At the r²SCAN+rVV10 level, trigonal ZrMo2O8 [P-31c] shows a mass per unit volume of 4.05 g/cc, an energy above the lowest-energy combination of other phases of 29 meV per atom and an E_coh per atom of 6.24 eV per atom. When ZrMo2O8 (phase not stated) is measured, the density is 3.9 g/cm³.

According to r2SCAN, B11C12N9 [Fmm2] has a compression modulus of 128 GPa.

According to r2SCAN, Ba12V4O19 [C2/m] has a compression modulus of 74 GPa.

At the r2SCAN level, rhombohedral BaLa9Ge2S8 [R-3m] shows a compression modulus of 72 GPa.

According to r2SCAN, cubic Mn12In4B3 [Im-3m] has a formation energy per atom of -0.11 eV per atom.

According to r2SCAN, tetragonal KRhSb [P4/nmm] has a compression modulus of 14 GPa.

According to r2SCAN, the (001) surface of orthorhombic V2P [Pnma] has a WF of 4.48 eV.

According to r2SCAN, triclinic La8Sc7HfO24 [P-1] has a formation energy per atom of -3.79 eV per atom.

At the r²SCAN+U level, LiGdMg2Mo6O16 [P3m1] shows a calculated minimum vertical gap between the valence and conduction bands of 2.16 eV.

At the r2SCAN level, orthorhombic Sm3BCN4 [Imm2] shows a mean atomic volume of 12.6 Å³/atom.

At the r²SCAN+D4 level, GaGeH3CO3 [P-31c] shows a net magnetic moment μ of 0.00 μB/atom.

According to r²SCAN+D4, rhombohedral Zr3Bi2P2 [R-3m] has a net magnetic moment μ of 0.00 μB/atom.